Simulation summary

Q: What does rev-vdW-DF2 give for the band of the symmetric Ge-B stretch of BH2 bonded to two Ge (one mode per cell) at the reacting site after the step B2H6(g) → BH3* + BH3(g) (at two bonded surface atoms (bare Ge and bare Ge)) on otherwise H-covered Si(110) (1.3 nm² cell) (remark: the product may have lower forms)?
A: The d_avg of the bonds involved in the stretching mode is 2.240 Å.

Q: What does rev-vdW-DF2 give for the band of the C-C stretch of CH bonded to two C and Ir (mixed with the bend of CH bonded to two C and Ir; the 2nd highest in wavenumber of 3 such; one mode per cell) at the reacting site after the step RuCp2 → Ru(C5H5)* + C5H5* on pristine Ir(111) slab (computational cell 1.0 nm² in area) (remark: the product may have lower forms)?
A: The d_avg of the bonds involved in the stretching mode is 1.484 Å.